ordered Hf₀.₅Zr₀.₅O₂ in Pc, La incorporated on the Hf sublattice, polar orthorhombic phase, Hf and Zr in alternate (001) planes, charge 0, spin 1/2, about C1 symmetry by PBEsol on HSE06 geometries (remark: a lower, rearranged state exists; the defect's images may have set the spin's place) → net spin on all the Hf atoms -0.02 electrons, net spin on all the La atoms 0.01 electrons, net spin on all the O atoms 1.02 electrons, net spin on all the Zr atoms -0.01 electrons
baddeleyite-type hafnium oxide, Sc incorporated on the Hf sublattice, charge 0, spin 1/2, about C1 symmetry by DD-PBE0 on HSE06 geometries (remark: a lower, rearranged state exists) → net spin on all the Hf atoms -0.03 electrons, net spin on all the O atoms 1.04 electrons, net spin on all the Sc atoms -0.01 electrons
zircon-type hafnium silicate, silicon–oxygen divacancy, charge -1, spin 1/2, about C1 symmetry by DD-PBE0 on HSE06 geometries (remark: this charge is never the stable one) → net spin on all the Hf atoms -0.01 electrons, net spin on all the O atoms 1.00 electrons, net spin on all the Si atoms 0.01 electrons